{"compound": "substitutionally Ti-doped Σ5 (210)[001] symmetric tilt GB in fcc Cu", "system": "0 K tensile test normal to the grain boundary with no lateral cell relaxation, one Ti atom for every 0.14 nm² of boundary, 30-site bicrystal model measuring 3.6 Å in its narrowest direction with a boundary every 12 Å", "method": "PBEsol", "remark": "not checked against measurements; a rearranged structure's, as its atoms slid first; usually a few % past an instability", "ideal tensile strength (the highest normal stress) [GPa]": 18.9}